We ran r2SCAN, harmonic on Ho$_{3}$RuC$_{4}$ in #71 and found that its r2SCAN frequency of the lowest optical mode at Γ (negative values denote imaginary frequencies) is 113 cm⁻¹, its r2SCAN wavenumber of the highest optical mode at Γ excluding the non-analytical term is 1064 cm⁻¹, its minimum r2SCAN phonon frequency at cell-doubling zone-boundary points (negative if imaginary) is -38 cm⁻¹, its wavenumber of the largest imaginary mode at the r²SCAN level (written as negative, 0 if absent) is -38 cm⁻¹ and its max. phonon freq. (r2SCAN) is 1064 cm⁻¹.

When TiSnO$_{4}$ in #113 is calculated with r2SCAN, harmonic, the r2SCAN frequency of the lowest optical mode at Γ (negative values denote imaginary frequencies) is 90 cm⁻¹, the r2SCAN wavenumber of the highest optical mode at Γ excluding the non-analytical term is 784 cm⁻¹, the minimum r2SCAN phonon frequency at cell-doubling zone-boundary points (negative if imaginary) is 48 cm⁻¹, the wavenumber of the largest imaginary mode at the r²SCAN level (written as negative, 0 if absent) is 0 cm⁻¹, the max. phonon freq. (r2SCAN) is 788 cm⁻¹ and the mean phonon wavenumber at the r²SCAN level is 380 cm⁻¹.

We ran r2SCAN, harmonic on TlAg$_{6}$F$_{12}$ in #148 and found that its r2SCAN frequency of the lowest optical mode at Γ (negative values denote imaginary frequencies) is 37 cm⁻¹, its r2SCAN wavenumber of the highest optical mode at Γ excluding the non-analytical term is 456 cm⁻¹, its minimum r2SCAN phonon frequency at cell-doubling zone-boundary points (negative if imaginary) is -22 cm⁻¹, its wavenumber of the largest imaginary mode at the r²SCAN level (written as negative, 0 if absent) is -22 cm⁻¹ and its max. phonon freq. (r2SCAN) is 456 cm⁻¹.

When Na$_{2}$ZnBr$_{4}$ in #62 is calculated with r2SCAN, harmonic, the r2SCAN frequency of the lowest optical mode at Γ (negative values denote imaginary frequencies) is 24 cm⁻¹, the r2SCAN wavenumber of the highest optical mode at Γ excluding the non-analytical term is 230 cm⁻¹, the minimum r2SCAN phonon frequency at cell-doubling zone-boundary points (negative if imaginary) is 15 cm⁻¹, the wavenumber of the largest imaginary mode at the r²SCAN level (written as negative, 0 if absent) is 0 cm⁻¹, the max. phonon freq. (r2SCAN) is 245 cm⁻¹ and the mean phonon wavenumber at the r²SCAN level is 114 cm⁻¹.